First-principles data

When gaseous 1,3-C4F6⁺ (doublet, cation of: hexafluoro-1,3-butadiene) is calculated with ωB97X-D3(BJ), the zero-point energy E$_{ZP}$ is 1.108 eV.
When gaseous ZrCl3(NCO)⁻ (doublet, anion of: trichloro(isocyanato)zirconium) is calculated with ωB97X-D3(BJ), the zero-point energy E$_{ZP}$ is 0.436 eV, the lowest harmonic frequency is 36 cm^-1 and the highest harmonic frequency is 2315 cm^-1.
When gaseous Rh(CO)(PMe3)⁺ (singlet, cation of: carbonyl(trimethylphosphine)rhodium) is calculated with ωB97X-D3(BJ), the zero-point energy E$_{ZP}$ is 3.377 eV.
We ran ωB97X-D3(BJ) on gaseous W(CO)5(OH2) (name: aquapentacarbonyltungsten) and found that its zero-point energy E$_{ZP}$ is 1.795 eV.
When gaseous SeH(OiPr) (name: hydrido(isopropoxo)selenium) is calculated with ωB97X-D3(BJ), the zero-point energy E$_{ZP}$ is 2.904 eV.
We ran ωB97X-D3(BJ) on gaseous Ni(MeCp)(OH)⁻ (doublet, anion of: hydroxo(methylcyclopentadienyl)nickel) and found that its zero-point energy E$_{ZP}$ is 3.327 eV.
When gaseous Si(NMe2)(OMe)⁺ (doublet, cation of: (dimethylamido)(methoxo)silicon) is calculated with ωB97X-D3(BJ), the zero-point energy E$_{ZP}$ is 3.451 eV.
When gaseous Ru(acac)3⁻ (singlet, anion of: tris(acetylacetonato)ruthenium) is calculated with ωB97X-D3(BJ), the zero-point energy E$_{ZP}$ is 9.264 eV.
When gaseous W(C2H4)(CO)5⁻ (doublet, anion of: pentacarbonyl(ethylene)tungsten) is calculated with ωB97X-D3(BJ) (remark: the ion is at best metastable), the zero-point energy E$_{ZP}$ is 2.517 eV.
We ran ωB97X-D3(BJ) on gaseous Si(CH2Ph)F3⁺ (doublet, cation of: (benzyl)trifluorosilane) and found that its zero-point energy E$_{ZP}$ is 3.500 eV.
When gaseous InH(OH2)⁺ (doublet, cation of: aquahydridoindium) is calculated with ωB97X-D3(BJ), the zero-point energy E$_{ZP}$ is 0.775 eV, the lowest harmonic frequency is 227 cm^-1 and the highest harmonic frequency is 3875 cm^-1.
We ran ωB97X-D3(BJ) on gaseous OCH3⁺ (singlet, rearranged, cation of: methoxy radical) and found that its zero-point energy E$_{ZP}$ is 1.112 eV, its lowest harmonic frequency is 1025 cm^-1 and its highest harmonic frequency is 3622 cm^-1.
We ran ωB97X-D3(BJ) on gaseous ZnEt2⁺ (doublet, cation of: diethylzinc (DEZ)) and found that its zero-point energy E$_{ZP}$ is 3.454 eV.
We ran ωB97X-D3(BJ) on gaseous IrCl(CO) (name: carbonylchloroiridium) and found that its zero-point energy E$_{ZP}$ is 0.251 eV, its lowest harmonic frequency is 51 cm^-1 and its highest harmonic frequency is 2159 cm^-1.
We ran ωB97X-D3(BJ) on gaseous SiMe2(NCO)⁺ (singlet, cation of: (isocyanato)dimethylsilicon) and found that its zero-point energy E$_{ZP}$ is 2.392 eV.
We ran ωB97X-D3(BJ) on gaseous SnOI2⁻ (doublet, anion of: diiodooxotin) and found that its zero-point energy E$_{ZP}$ is 0.080 eV.
When gaseous TeF4 (name: tellurium tetrafluoride) is calculated with ωB97X-D3(BJ), the zero-point energy E$_{ZP}$ is 0.239 eV, the lowest harmonic frequency is 125 cm^-1 and the highest harmonic frequency is 714 cm^-1.
When gaseous SnMe3(NHMe)⁻ (doublet, anion of: trimethyl(methylamido)tin) is calculated with ωB97X-D3(BJ) (remark: the ion is at best metastable), the zero-point energy E$_{ZP}$ is 4.296 eV.
We ran ωB97X-D3(BJ) on gaseous HfO⁻ (doublet, anion of: hafnium monoxide) and found that its zero-point energy E$_{ZP}$ is 0.054 eV and its ω$_e$ is 872 cm^-1.
When gaseous TiCl(OMe)2 (name: chlorodimethoxotitanium) is calculated with ωB97X-D3(BJ), the zero-point energy E$_{ZP}$ is 2.313 eV.
When gaseous VOCl3 (name: trichlorooxovanadium) is calculated with ωB97X-D3(BJ), the zero-point energy E$_{ZP}$ is 0.226 eV, the lowest harmonic frequency is 128 cm^-1 and the highest harmonic frequency is 1190 cm^-1.
We ran ωB97X-D3(BJ) on gaseous GaMe2(O2CH) (name: (formato)dimethylgallium) and found that its zero-point energy E$_{ZP}$ is 2.623 eV.
We ran ωB97X-D3(BJ) on gaseous CrO2H2 (name: dihydridodioxochromium) and found that its zero-point energy E$_{ZP}$ is 0.580 eV, its lowest harmonic frequency is 412 cm^-1 and its highest harmonic frequency is 2022 cm^-1.
When gaseous GeCl2(NH2) (name: amidodichlorogermanium) is calculated with ωB97X-D3(BJ), the zero-point energy E$_{ZP}$ is 0.771 eV, the lowest harmonic frequency is 126 cm^-1 and the highest harmonic frequency is 3667 cm^-1.
We ran ωB97X-D3(BJ) on gaseous AgCl(CNMe) (name: chloro(methyl isocyanide)silver) and found that its zero-point energy E$_{ZP}$ is 1.323 eV, its lowest harmonic frequency is 42 cm^-1 and its highest harmonic frequency is 3185 cm^-1.
When gaseous Rh(SiH3)(CO)⁺ (doublet, cation of: carbonyl(silyl)rhodium) is calculated with ωB97X-D3(BJ), the zero-point energy E$_{ZP}$ is 0.895 eV, the lowest harmonic frequency is 85 cm^-1 and the highest harmonic frequency is 2333 cm^-1.
When gaseous VCl3(SH) (name: trichloro(sulfanyl)vanadium) is calculated with ωB97X-D3(BJ), the zero-point energy E$_{ZP}$ is 0.376 eV, the lowest harmonic frequency is 105 cm^-1 and the highest harmonic frequency is 2716 cm^-1.
We ran ωB97X-D3(BJ) on gaseous In(allyl)2⁻ (singlet, anion of: bis(allyl)indium) and found that its zero-point energy E$_{ZP}$ is 3.712 eV.
We ran ωB97X-D3(BJ) on gaseous Zr(NEt2)⁻ (triplet, anion of: (diethylamido)zirconium) and found that its zero-point energy E$_{ZP}$ is 3.738 eV.
When gaseous Pd(PF3)2⁺ (doublet, cation of: bis(trifluorophosphine)palladium) is calculated with ωB97X-D3(BJ), the zero-point energy E$_{ZP}$ is 0.591 eV.
We ran ωB97X-D3(BJ) on gaseous RuH3⁻ (singlet, anion of: ruthenium trihydride) (remark: a ground state's spin is unsure) and found that its zero-point energy E$_{ZP}$ is 0.454 eV.
When gaseous RuClBr⁻ (quartet, anion of: bromochlororuthenium) is calculated with ωB97X-D3(BJ), the zero-point energy E$_{ZP}$ is 0.042 eV.